Within HSE06, ThTiGeO6 in P312 is found to have a net spin moment of 0.00 μB per atom.
Within r2SCAN0, Rb3YCl6 in R-3 is found to have a net spin moment of 0.00 μB per atom.
Ra3(O2)F4 in C2/m was studied in r2SCAN+rVV10, where its net spin moment equals 0.00 μB per atom.
KZn4TlSb4 in I4 was studied in r²SCAN, where its net spin moment equals 0.00 μB per atom.